Q: What does r²SCAN+rVV10 give for a Ru atom (bonded to 7 C, and to Mo of the surface) of intact adsorbed tricarbonyl(1,3-cyclohexadiene)ruthenium on clean (110) surface of molybdenum (surface coverage 0.89 nm⁻²)?
A: The distance from Ru to its nearest bonded C neighbour is 1.99 Å, the maximum bond distance r_max(Ru–C) is 2.26 Å, the bond length between adsorbate Ru and surface Mo is 2.74 Å and the vertical position with respect to the top non-H surface atom prior to adsorption is 2.3 Å.

Task: estimate the r²SCAN+rVV10 result for a Ru atom (bonded to 10 C) of intact adsorbed RuCp2 on clean (110)-oriented RuAl surface (surface coverage 1.00 nm⁻²) (remark: at best metastable, as a reacted form is lower).
Answer: distance from Ru to its nearest bonded C neighbour 2.17 Å, maximum bond distance r_max(Ru–C) 2.20 Å and vertical position with respect to the top non-H surface atom prior to adsorption 4.5 Å

Task: estimate the r²SCAN+rVV10 result for a Ru atom (in C10H9Ru; bonded to 10 C) of the adsorbed product of the step RuCp2 → C10H9Ru* + H* (RuCp2 dissociates at a C-H bond of a ring) on (2×2)-O_fcc/Ir(111) at θ_O = 0.25 (surface coverage 0.98 nm⁻²) (remark: the product may have lower forms).
Answer: distance from Ru to its nearest bonded C neighbour 2.16 Å, maximum bond distance r_max(Ru–C) 2.27 Å and vertical position with respect to the top non-H surface atom prior to adsorption 2.4 Å

Task: estimate the r²SCAN+rVV10 result for a Ru atom (bonded to 10 C) of intact adsorbed (benzene)(1,3-cyclohexadiene)ruthenium on Ru(0001), with a quarter layer of O in hcp hollows (2×2) (coverage 0.99 per nm²).
Answer: distance from Ru to its nearest bonded C neighbour 2.11 Å, maximum bond distance r_max(Ru–C) 2.25 Å and vertical position with respect to the top non-H surface atom prior to adsorption 3.1 Å

Q: What does r²SCAN+rVV10 give for a Ru atom (in C8H8O2Ru; bonded to 6 C, and to O of the surface) of the adsorbed product of the step Ru(chd)(CO)3 → Ru(chd)(CO)2* + CO (chd = 1,3-cyclohexadiene) on low-cristobalite SiO2 (101) facet terminated by single silanols at 4.9/nm² (surface coverage 0.61 nm⁻²) (remark: the product may have lower forms)?
A: The distance from Ru to its nearest bonded C neighbour is 1.86 Å, the maximum bond distance r_max(Ru–C) is 2.25 Å, the bond length between adsorbate Ru and surface O is 2.33 Å and the vertical position with respect to the top non-H surface atom prior to adsorption is 1.6 Å.

Q: What does r²SCAN+rVV10 give for a Ru atom (in C7H9Ru; bonded to 5 C, and to 3 O of the surface) of the adsorbed product of the step O-H* + Ru(EtCp)2 → O-Ru(EtCp)* + EtCpH on hydroxylated alpha-phase Al2O3 (0001) with 15.3 × 10¹⁴ bridging OH groups per cm² (surface coverage 0.73 nm⁻²) (remark: the product may have lower forms)?
A: The distance from Ru to its nearest bonded C neighbour is 2.09 Å, the maximum bond distance r_max(Ru–C) is 2.15 Å, the minimum adsorbate–substrate bond length d(Ru–O) is 2.06 Å, the d_max(Ru–O) to the surface is 2.25 Å and the vertical position with respect to the top non-H surface atom prior to adsorption is 1.6 Å.

Q: What does r²SCAN+rVV10 give for a Ru atom (bonded to 7 C) of intact adsorbed tricarbonyl(2,3-dimethylbutadiene)ruthenium on clean (100)-oriented TiN surface (surface coverage 0.86 nm⁻²)?
A: The distance from Ru to its nearest bonded C neighbour is 1.88 Å, the maximum bond distance r_max(Ru–C) is 2.24 Å and the vertical position with respect to the top non-H surface atom prior to adsorption is 3.2 Å.